Computed values

We ran HSE06 on r2SCAN geometries on the intrinsic stacking fault on (111) in Si in Fd-3m (under 3% compressive strain along the plane's normal, counting the work against that constant stress, repeated every 52 Å) (remark: not checked against measurements; a shift away from the gap comes only from the repetition) and found that its calculated band gap narrowing is -0.003 eV, its valence band edge relative to the perfect crystal's is -0.011 eV and its conduction band edge relative to the perfect crystal's is -0.008 eV.

When the CTB on (111) in indium(III) phosphide (InP) in F-43m (rotational twin, 2% biaxial compressive strain in-plane, periodic images 34 Å apart) is calculated with TASK on r2SCAN geometries (remark: not checked against measurements; a shift away from the gap comes only from the repetition), the calculated band gap narrowing is -0.004 eV, the valence band edge relative to the perfect crystal's is 0.004 eV and the conduction band edge relative to the perfect crystal's is 0.008 eV.

When the APB on (110) in boron nitride (BN) in F-43m (translation state displaced in-plane from the ideal structure, recurring with a period of 30 Å) is calculated with r²SCAN (remark: not checked against measurements), the calculated band gap narrowing is 1.309 eV, the valence band edge relative to the perfect crystal's is 1.251 eV and the conduction band edge relative to the perfect crystal's is -0.059 eV.

When the I2 stacking fault on (0001) in BeO in P63mc (under 3% compressive strain along the plane's normal, counting the work against that constant stress, repeated every 51 Å) is calculated with TASK on r2SCAN geometries (remark: not checked against measurements), the calculated band gap narrowing is 0.350 eV, the valence band edge relative to the perfect crystal's is 0.050 eV and the conduction band edge relative to the perfect crystal's is -0.301 eV.

We ran HSE06 on r2SCAN geometries on the intrinsic stacking fault on (111) in InAs in F-43m (under 3% tensile strain along the plane's normal, counting the work against that constant stress, repeated every 51 Å) (remark: not checked against measurements; the cell has little or no gap; a shift away from the gap comes only from the repetition) and found that its calculated band gap narrowing is -0.005 eV, its valence band edge relative to the perfect crystal's is 0.006 eV and its conduction band edge relative to the perfect crystal's is 0.011 eV.

We ran TASK on r2SCAN geometries on the intrinsic I1 fault on the (0001) plane in gallium(III) nitride (GaN) in P63mc (normal strain of −3% across the plane (negative = compressive), σ⊥ held at the resulting value and its work included, one per 48 Å in a periodic cell) (remark: not checked against measurements) and found that its calculated band gap narrowing is 0.035 eV, its valence band edge relative to the perfect crystal's is 0.007 eV and its conduction band edge relative to the perfect crystal's is -0.028 eV.

When the single-layer Shockley stacking fault, (1,3) in Zhdanov's notation, in the (0001) plane of carborundum (SiC) in P63mc (4H polytype, Zhdanov stacking sequence running towards the silicon face, periodically repeated at 50 Å intervals) is calculated with r²SCAN (remark: not checked against measurements), the calculated band gap narrowing is 0.175 eV, the valence band edge relative to the perfect crystal's is 0.014 eV and the conduction band edge relative to the perfect crystal's is -0.161 eV.

We ran r²SCAN on the CTB on (111) in beryllium telluride (BeTe) in F-43m (rotational twin, periodic array with a spacing of 36 Å) (remark: not checked against measurements; a shift away from the gap comes only from the repetition) and found that its calculated band gap narrowing is -0.038 eV, its valence band edge relative to the perfect crystal's is 0.010 eV and its conduction band edge relative to the perfect crystal's is 0.048 eV.

We ran HSE06 on r2SCAN geometries on the CTB on (111) in carbon (C) in Fd-3m (normal strain of −3% across the plane (negative = compressive), σ⊥ held at the resulting value and its work included, one per 36 Å in a periodic cell) (remark: not checked against measurements; a shift away from the gap comes only from the repetition) and found that its calculated band gap narrowing is -0.040 eV, its valence band edge relative to the perfect crystal's is -0.014 eV and its conduction band edge relative to the perfect crystal's is 0.026 eV.

When the APB on (110) in boron monoarsenide (BAs) in F-43m (translation state displaced in-plane from the ideal structure, recurring with a period of 30 Å) is calculated with r²SCAN (remark: not checked against measurements), the calculated band gap narrowing is 0.326 eV, the valence band edge relative to the perfect crystal's is 0.033 eV and the conduction band edge relative to the perfect crystal's is -0.293 eV.

When the twin lamella with a thickness of 3d (d = interplanar spacing) on (111) in indium(III) antimonide (InSb) in F-43m (for the pair of interfaces, repeat distance 57 Å) is calculated with TASK on r2SCAN geometries (remark: not checked against measurements; a shift away from the gap comes only from the repetition), the calculated band gap narrowing is -0.002 eV, the valence band edge relative to the perfect crystal's is 0.008 eV and the conduction band edge relative to the perfect crystal's is 0.010 eV.

We ran TASK on r2SCAN geometries on the intrinsic stacking fault on (111) in GaSb in F-43m (under 2% tensile biaxial strain in the plane, repeated every 49 Å) (remark: not checked against measurements; a shift away from the gap comes only from the repetition) and found that its calculated band gap narrowing is -0.007 eV, its valence band edge relative to the perfect crystal's is -0.002 eV and its conduction band edge relative to the perfect crystal's is 0.005 eV.